Computed values

Task: estimate the r2SCAN result for Mn4Zn3GeN8 (R3m).
Answer: crystallographic density D_x 5.55 g cm⁻³, formation energy ΔE_cp relative to the most competing phases 134 meV/atom, E_coh 3.97 eV per atom and DOS(E_F) 0.20 per eV per atom

Task: estimate the r2SCAN result for Ta2Ba3O7 (I4/mmm).
Answer: average volume per atom 15 Å^3/atom

Task: estimate the r2SCANh result for ZnMg2N2 (I4/mmm).
Answer: ε(0) 12

Task: estimate the strained cells' stresses (r2SCAN+rVV10) result for MgLiSb (P4/nmm) (temperature: 900, bands: hse06, carriers: holes, doping: 19).
Answer: longitudinal elastic modulus (AMSET input) 48 GPa

Q: What does r2SCAN give for VTi2N3 (P-3m1)?
A: The formation energy from the elements is -1.7 eV per atom.

Q: What does strained cells' levels (r2SCAN, without spin-orbit coupling) give for ThAgNTe (P4/nmm) (temperature: 600, bands: hse06, carriers: holes, doping: 19)?
A: The hole deformation potential Ξ_h is 2.5 eV.

Task: estimate the r2SCAN result for a Fe16MnTi7Si8(100) slab (I4mm).
Answer: surface energy 2.6 J m-2

Task: estimate the r2SCAN result for a CrAlBeSe4(001) slab (Imma).
Answer: surface energy 0.6 J m-2

Task: estimate the G0W0 with the Bethe-Salpeter equation (from r2SCAN) result for PtZnAg2O4 (P-31m) (remark: estimated for the indirect exciton, with the direct one at 1.36 eV).
Answer: theoretical G0W0+BSE optical gap 0.85 eV

Task: estimate the r2SCAN result for the (0001) surface of Ca2Mg2AlON3 (P3m1) (remark: may be polar).
Answer: surface energy 1.0 J m-2

Task: estimate the r2SCAN, for the best-conducting or the mean polarisation result for MoVLaBaO6 (F-43m) (remark: above a zero of ε1 at 1.97 eV that is too damped to count).
Answer: energy of the lowest-lying plasmon mode for the most conducting or the mean polarization 13.54 eV

Q: What does PBEsol give for a Ga3Pt2(10-10) slab (P6_3/mmc)?
A: The E_vac − E_F is 4.3 eV.